Calculated properties

Within DFT-r2SCAN, ScN (space group Fm-3m) (in tension along [110], other stresses relaxed) (remark: past the first instability in r2SCAN) is found to have a distance between the Sc-N neighbours that the load stretches most (at 37.5% tensile strain) of 2.735 Å.